{"formula": "beta-carborundum", "case": "ruthenium substituting for silicon (Ru_Si), 3C polytype, charge +1, spin 1/2, about D2d symmetry, nucleus: Ru with 4 C at 1.96 Å, part of the defect and with the most spin", "xc": "DD-PBE0 on HSE06 geometries", "remark": "transition-metal guests' couplings missed their lab check; the orbital term is left out, and may be large", "¹⁰¹Ru isotropic hyperfine constant [MHz]": 42.3, "¹⁰¹Ru anisotropic hyperfine constant b (A∥ = a + 2b) [MHz]": -28.2}
{"formula": "thermal ALD of MoSi2 with MoBr4 precursor followed by SiH3CH3 co-reactant on MoSi2(10-11) (hexagonal phase, Si termination)", "case": "doses: 10 Pa for 2 s then 100 Pa for 10 s, with 5 s purges", "xc": "a mean-field microkinetic model on rev-vdW-DF2 (worse than guessing on published processes)", "remark": "this model missed its lab check; growth from the precursor alone may be false; some by-products' volatility is assumed; saturation is unsure, as dense layers rebuild the surface; self-limited growth, off the film's composition, with solid C favoured", "net GPC (Mo, 200 °C) [atoms/nm²]": 0.23, "net GPC (Si, 200 °C) [atoms/nm²]": 0.075, "net GPC (Mo, 300 °C) [atoms/nm²]": 3.8, "net GPC (Si, 300 °C) [atoms/nm²]": 1.6}
{"formula": "amorphous ternary oxide containing indium and zinc in a mole ratio of 5 to 1", "case": "Zn atom (bonded to 4 O; 2.25 Å from the defect) at interstitial H (charge -1; as H on metal; nearest metals In at 1.8 Å, In at 1.9 Å, Zn at 2.2 Å, Zn at 3.5 Å and In at 3.5 Å)", "xc": "r2SCAN", "remark": "not checked against measurements; a learned potential made the glass; usually not the lowest form at this charge; without the cell's charged background, about 0.2 eV higher per unit of positive charge; with the core hole its sign may differ", "ΔE_B(Zn 1s, initial state) with respect to the pristine-film Zn average [eV]": -0.06, "defect-induced initial-state shift in the Zn 1s binding energy of the same atom [eV]": 0.02}
{"formula": "wurtzite ZnO with Ge on 2.08% of the cation sites and compensating vacancies on 2.08% of the cation sites", "case": "stress-free, one quasi-random Zn46GeO48 cell, single domain", "xc": "HSE06", "remark": "not checked against measurements", "piezoelectric tensor component e33 [C m⁻²]": 1.15, "piezoelectric tensor component e31 [C m⁻²]": -0.56, "piezoelectric tensor component e15 [C m⁻²]": -0.42, "clamped-film piezoelectric coefficient e31,f [C m⁻²]": -1.10}
{"formula": "wurtzite GaN", "sg": "P63mc", "case": "Mg on Ga's site next to Si on Ga's site, charge 0, C1 symmetry, local vibrational mode: the 4th highest of 9, mainly a stretch of N-Si", "xc": "r2SCAN", "remark": "may lie within the host's longitudinal optical band", "²⁸Si→³⁰Si isotope shift of the harmonic frequency for the defect's Si atom [cm⁻¹]": -4.4}
{"formula": "gaseous Co(acac)(CO)", "case": "name: (acetylacetonato)(carbonyl)cobalt", "xc": "G0W0@ωB97X-D3(BJ)//ωB97X-D3(BJ)", "remark": "not checked against measurements", "binding energy of occupied level 19, counted from the highest, with levels of like energy grouped [eV]": 13.8, "binding energy of occupied level 20, counted from the highest, with levels of like energy grouped [eV]": 14.3, "binding energy of occupied level 21, counted from the highest, with levels of like energy grouped [eV]": 14.5, "binding energy of occupied level 22, counted from the highest, with levels of like energy grouped [eV]": 15.0, "binding energy of occupied level 23, counted from the highest, with levels of like energy grouped [eV]": 15.5, "binding energy of occupied level 24, counted from the highest, with levels of like energy grouped [eV]": 15.5}
{"formula": "amorphous ternary oxide containing indium and zinc in a mole ratio of 1 to 1", "case": "In atom (neighbours O at 2.08, 2.11, 2.27, 2.28, 2.28 and 2.39 Å; nearest metal Zn at 3.12 Å; 3.11 Å from the defect) at interstitial H (charge +1; as a hydroxyl; nearest metals Zn at 2.5 Å, In at 2.6 Å, In at 2.6 Å, In at 2.7 Å and In at 3.1 Å)", "xc": "r2SCAN", "remark": "such values missed their lab check, which had only other elements; a learned potential made the glass; includes a lasting rearrangement of the glass; the sign means little, as η is near 1", "QCC C_Q for In-115 [MHz]": -296, "EFG tensor asymmetry": 0.98}
{"formula": "ferroelectric LiTaO3", "sg": "R3c", "case": "Ce on Ta's site", "xc": "DD-RSH-CAM", "remark": "less sure for a partly filled d or f shell; not checked against measurements", "E(1+/3+) - E_VBM [eV]": 1.96, "E_CBM - E(1+/3+) [eV]": 4.58, "E(1-/1+) - E_VBM [eV]": 2.00, "E_CBM - E(1-/1+) [eV]": 4.54, "E(2-/1-) - E_VBM [eV]": 5.01, "E_CBM - E(2-/1-) [eV]": 1.53}
{"formula": "rutile SnO2", "sg": "P42/mnm", "case": "Tc on Sn's site, charge 0, spin 3/2, about D2h symmetry, nucleus: O with 1 Tc at 2.02 Å and 2 Sn at 2.07 Å, 2.02 Å from the atom with the most spin, mean of 4 alike", "xc": "HSE06", "¹⁷O Fermi contact term [MHz]": 0.12, "A_dip(¹⁷O) (A∥ = A_iso + 2A_dip) [MHz]": -2.91, "¹⁷O quadrupole coupling constant [MHz]": 6.21, "asymmetry parameter of the electric-field-gradient (EFG) tensor": 0.14, "N↑ − N↓ in the atom's Voronoi cell [electrons]": 0.078, "N_p↑ − N_p↓ in the atom's PAW sphere [electrons]": 0.033}
{"formula": "diamond-cubic germanium", "case": "arsenic–sulfur defect pair (As_Ge–S_Ge), at the measured lattice, charge +1, atom: Ge with 1 S at 2.37 Å and 3 Ge at 2.43 to 2.47 Å, 2.4 Å from the defect", "xc": "r2SCAN ΔSCF", "remark": "such values missed their lab check; one k-point can split like atoms by about 0.3 eV", "initial-state term of ΔE_B(Ge 2p) (defective minus perfect crystal) [eV]": 0.71}
{"formula": "prereaction complex for gas-phase formation of Sc(PH2)Br2 and HBr from ScBr3 and PH3 by protonolysis", "case": "singlet", "xc": "ωB97M-V//ωB97X-D3(BJ)", "remark": "not checked against measurements", "enthalpy relative to the separated reactants at 298 K [kJ mol⁻¹]": -88.9}
{"formula": "amorphous In-Ga oxide (In:Ga = 2:1)", "case": "O atom (bonded to 3 In and 1 Ga; 3.91 Å from the defect) at an O vacancy (charge 0; the missing O was bonded to 2 In and 1 Ga; nearest metals Ga at 1.7 Å, In at 1.9 Å, In at 2.4 Å, In at 3.0 Å and Ga at 3.1 Å)", "xc": "LAK on r2SCAN geometries", "remark": "such values missed their lab check; a learned potential made the glass", "¹⁷O quadrupole coupling constant (C_Q) [MHz]": 1.64}
{"formula": "wurtzite ZnS alloyed with Mg at 16.7% of the cation sites", "case": "stress-free, one quasi-random Zn40Mg8S48 cell", "xc": "HSE06", "remark": "not checked against measurements", "a lattice parameter [Å]": 3.866, "lattice parameter c [Å]": 6.312}
{"formula": "missing Si atom near the SiO2/4H-SiC(11-20) interface", "case": "0.7 Å into the 4H-SiC from interface 2, at a site bonded to 3 C + 1 O", "xc": "TASK", "remark": "one site in one model; the defect moves or rebonds away from this site; includes a wider rearrangement of the stack; its rebonding leaves an atom further out short of a bond; the same calculation in HSE06 missed its lab check", "thermodynamic transition level ε(+1/-1) relative to the 4H-SiC valence band maximum [eV]": 1.70, "thermodynamic transition level ε(-1/-2) relative to the 4H-SiC valence band maximum [eV]": 2.26}
{"formula": "a shorted capacitor of polar (Pca21) ZrO2 (001) between Ti-ended TiB2(0001) electrodes", "case": "8 cation planes thick, AlB2-type TiB2 strained to fit the film, abrupt single-domain model, polarization counted from cubic fluorite", "xc": "PBEsol on r2SCAN+rVV10 geometries", "remark": "the same calculation in HSE06 missed its lab check; the film became distorted at an interface", "electron injection barrier at the electrode from which the polarization points away [eV]": 0.65, "n-type Schottky barrier with polarisation pointing towards the interface [eV]": 0.33, "Schottky barrier for holes Φ_Bp (P away from the contact) [eV]": 3.19, "φ_Bp at the interface where P points from the film into the electrode [eV]": 3.51}
{"formula": "outward B diffusion at Rh(100)", "case": "1.7 B atoms/nm², from its most stable site up to 2.15 Å deep to that on the surface", "xc": "r2SCAN+rVV10 on rescaled rev-vdW-DF2 geometries", "remark": "not checked against measurements", "E_a (overall, without ZPE) [eV]": 0.19}
{"formula": "Cl adatom on the mixed Co/Si-terminated CoSi(100) surface with 1.9 Cp per nm² preadsorbed", "case": "1.56 nm² cell", "xc": "RPBE//rev-vdW-DF2", "remark": "the same calculation in rev-vdW-DF2 missed its lab check on clean surfaces; the clean surface's cell may differ in width", "adsorption energy difference from the bare surface (positive if weaker) [eV]": 0.03}
{"formula": "N_O point defect close to the interface of amorphous HfO2 on amorphous InGaZn4O7", "case": "0.5 Å into the amorphous InGaZn4O7 from interface 1", "xc": "HSE06", "remark": "one site in one model; the glass itself may hold the carrier; the defect moves or rebonds away from this site; its depth differs with its charge; this method missed its lab check", "thermodynamic transition level ε(+5/+3) relative to the valence band maximum of amorphous InGaZn4O7 [eV]": 1.50}
{"formula": "amorphous In-Ga-Zn-O (In:Ga:Zn = 2:1:1)", "case": "Zn atom (bonded to 5 O at 1.96 to 2.32 Å), defect-free, quenched sample 8", "xc": "r2SCAN", "remark": "such values missed their lab check; a learned potential made the glass", "⁶⁷Zn quadrupole coupling C_Q (eQV_zz/h) [MHz]": 29.6, "EFG tensor asymmetry": 0.46}
{"formula": "an O vacancy with added H near the interface of amorphous Al2O3 on amorphous SiO2", "case": "0.5 Å into the amorphous SiO2 from interface 1", "xc": "TASK", "remark": "one site in one model; a metastable level in HSE06; the defect moves or rebonds away from this site; includes a wider rearrangement of the stack; the same calculation in HSE06 missed its lab check", "thermodynamic transition level ε(0/-1) relative to the valence band maximum of amorphous Al2O3 [eV]": 3.23}
{"formula": "Pca2₁ HfO2:N (3.12% anion-site substitution, 1.56% of O sites vacant for charge compensation)", "case": "(001) film at -2% biaxial strain, Hf32O61N2 cell", "xc": "r2SCAN", "remark": "not checked against measurements", "tr(ε^S)/3 (static, relative)": 19.9, "static dielectric constant normal to the film at fixed strain": 21.3, "mean high-frequency relative permittivity": 4.80, "static dielectric tensor component ε_11 at fixed strain, with 1 along the long axis a": 17.9, "static relative permittivity ε_r along the b axis at constant strain": 20.5, "clamped static relative permittivity along the polar axis c": 21.3}
{"formula": "amorphous Si2N2O", "case": "reaction Si-O + CH3OH → Si-OCH3 + H-O of one molecule with one Si-O bond, at one 1.64 Å bond picked as typical, with the attacked Si bonded to 1 O and 3 N, and the leaving O to 2 Si at an angle of 128° to the bond", "xc": "PBE0-D3(BJ) on r2SCAN+rVV10 geometries", "remark": "a learned potential made the glass; the attacked bond doesn't fully break", "theoretical HOMO–LUMO gap of the transition-state cell at Γ [eV]": 5.22, "theoretical band gap E_g of the simulation cell (Γ point, product) [eV]": 5.41}
{"formula": "cubic magnesium monoxide", "sg": "Fm-3m, #225", "case": "boron–titanium defect pair (B_Mg–Ti_Mg), charge -1, Cs symmetry, local vibrational mode: the only one, mainly a stretch of O-B", "xc": "RPBE at r2SCAN's lattice", "remark": "its lab check passed, but had no case like this", "ω_harm [cm⁻¹]": 1000}
{"formula": "8-formula-unit perovskite BaZrO3 cell containing 1 Y and 1 Nb in place of Zr atoms", "case": "lowest arrangement found, stress-free, space group P4/m, pseudocubic axes a ≤ b ≤ c", "xc": "PBEsol", "remark": "not checked against measurements", "unit cell parameter a [Å]": 4.172, "unit-cell dimension b [Å]": 4.172, "c [Å]": 4.204, "cell volume divided by the number of formula units [Å3]": 73.18, "average cation–anion–cation bond angle between linked octahedra [°]": 171.6}